- ZrPdIn2 in P4/mmm, Sn substituting for In, 1 in 16: DFT-HSE06 density of states N(E) averaged over approximately E_F ± 0.4 eV 0.338 states/eV per atom
- LaAuCu4 in F-43m: WC density of states N(E) averaged over approximately E_F ± 0.4 eV 0.453 states/eV per atom
- Sb1 Y1 Zr1 in I4/mmm, no. 139: optB88-vdW density of states N(E) averaged over approximately E_F ± 0.4 eV 0.932 states/eV per atom
- La2Ag3CuSn4 in P-4m2: DFT (LDA) density of states N(E) averaged over approximately E_F ± 0.4 eV 0.375 states/eV per atom
- Cu1 Ga8 Mg2 in Cmmm, no. 65, indium dopant on a gallium site (In_Ga) (site 1 of 3), on 1 of 24 sublattice sites: DFT-r2SCAN density of states N(E) averaged over approximately E_F ± 0.4 eV 0.345 states/eV per atom
- Ga1 Hf3 N2 in P63/mmc, no. 194: HSE12 density of states N(E) averaged over approximately E_F ± 0.4 eV 0.271 states/eV per atom, G_VRH 142.7 GPa, Hill Young's modulus E_H 346.0 GPa, second-order elastic constant C11 402.8 GPa, second-order elastic constant C12 98.54 GPa, second-order elastic constant C13 118.7 GPa
- half-Heusler ErAuSn: DFT-HSE06 density of states N(E) averaged over approximately E_F ± 0.4 eV 0.058 states/eV per atom, spin polarisation in the vicinity of the Fermi level -1.73 %, maximum local spin moment 3.019 μ_B
- Ba2Au3Zn4Sn in C222, Ag substituting for Zn (site 2 of 3), 1 in 12: DFT-r2SCAN density of states N(E) averaged over approximately E_F ± 0.4 eV 0.459 states/eV per atom
- Nb4AlC2As in P-6m2, neutral Al interstitial, 32-atom cell: DFT-r2SCAN density of states N(E) averaged over approximately E_F ± 0.4 eV 0.373 states/eV per atom
- As2 Ge1 Sc6 Te3 in P-1, no. 2: SCAN+rVV10 density of states N(E) averaged over approximately E_F ± 0.4 eV 0.374 states/eV per atom
- YAuSi in P63mc, neutral Au vacancy, 24-atom cell: r²SCAN+D3(BJ) density of states N(E) averaged over approximately E_F ± 0.4 eV 0.353 states/eV per atom
- LaOs2B2 in Fddd, C substituting for B, 1 in 12: SCAN+rVV10 density of states N(E) averaged over approximately E_F ± 0.4 eV 0.365 states/eV per atom